DFT results

Ta6NbRu (space group #139), 99Ru Mössbauer spectrum by r²SCAN → δIS (Ru, rel. to Ru metal) 0.02 mm/s, eQV_zz(Ru) 0.21 mm/s, Ru-site Vzz 2.68 ×10²¹ V/m², η of the EFG at Ru 0.00
ZrRu2Zn (space group #123) by r²SCAN → reflection dip wavelength λ_dip 590 nm, reflectance at the dip minimum 34 %
Cs3RbAu2Bi2 (space group #6) by r²SCAN+rVV10 → number of electrons in occupied 5p states per Cs atom 6.0, band center ε_5p − E_VBM of occupied Cs states -9.83 eV, number of electrons in occupied 4p states per Rb atom 6.0, band center ε_4p − E_VBM of occupied Rb states -12.39 eV, number of electrons in occupied 5d states per Au atom 9.8, band center ε_5d − E_VBM of occupied Au states -3.70 eV
ZnCoO3 (space group #15) by r²SCAN+U → me* (DOS) 11 mₑ, effective density of states in the conduction band at 300 K 9.3e+20 cm^-3, energy separation to the next conduction band of the same spin 0.05 eV, effective hole mass 5.0 mₑ, mh* (DOS) 8.4 mₑ, effective density of states for holes at T = 300 K 6.1e+20 cm^-3
Rb2Rh3Se4 (space group #69) by r²SCAN+rVV10 → nearest-neighbour Rh–Se distance 2.44 Å, nearest-neighbour Rb–Se distance 3.56 Å
Mg4Pt7Si6 (space group #229) by r²SCAN → reflectivity (450 nm) 53 %, reflectivity (550 nm) 52 %, reflectivity (633 nm) 55 %, reflectivity (650 nm) 56 %
Sr2FeTeO6 (space group P-1) by r²SCAN+U → band-gap shift per unit pressure 8.3 meV/GPa, calculated band-gap deformation potential dE_g/d ln V -1.12 eV, d(log moment)/d(log volume) 0.05, bulk modulus 134 GPa
C15H15F2N3O4S (space group #2) by r²SCAN+rVV10 shifted to the HSE06 gap → n(589 nm) at 8° from the a axis 1.54, index of refraction at 589 nm for light polarized almost perpendicular to the ac-plane 1.88, refractive index at 589 nm at 17° to the c axis 2.38
Rb3K4AgF8 (space group #12) by r²SCAN → conduction-band effective mass 0.73 mₑ
K4CuNp3O12 (space group #139) by HSE → calculated energy gap 2.92 eV
Li2BaZrF8 (space group I-4) by r²SCAN → formation energy per atom -3.80 eV per atom
MnAgZn2 (space group P4/mmm) by r²SCAN → Zn-site Vzz -0.92 ×10²¹ V/m², η of the EFG at Zn 0.00, absolute value of eQV_zz/h at the zinc nucleus 2.71 MHz, highest nuclear quadrupole resonance frequency of zinc 0.814 MHz